Computed values

At the HSE06 level, Rb₃K₂CuAsP (space group R3m) shows a formation enthalpy of -0.33 eV atom⁻¹. According to HSE06, WNi3 (space group I4/mmm) (remark: doubtful: it includes the strain energy of another functional's geometry) has a formation enthalpy of 0.08 eV atom⁻¹. According to PBEsol, Zn₃As₂O₈ (space group P1̄) has a formation enthalpy of -1.39 eV atom⁻¹. According to PBEsol, CoNi₃B₂ (space group Fmm2) has a formation enthalpy of -0.33 eV atom⁻¹. At the WC level, HgZn2S3 (space group Pmm2) (remark: doubtful: it includes the strain energy of another functional's geometry) shows a formation enthalpy of -0.58 eV atom⁻¹. According to r2SCAN, UMn₄P₂ (space group P4₂/mnm) (remark: doubtful: it includes the strain energy of another functional's geometry) has a formation enthalpy of -0.34 eV atom⁻¹. At the HSE06 level, MgCdS₂ (space group Pmc2₁) shows a formation enthalpy of -1.18 eV atom⁻¹. According to r²SCAN-L, TaNbCSe2 (space group Cm) (remark: doubtful: it includes the strain energy of another functional's geometry) has a formation enthalpy of -0.87 eV atom⁻¹.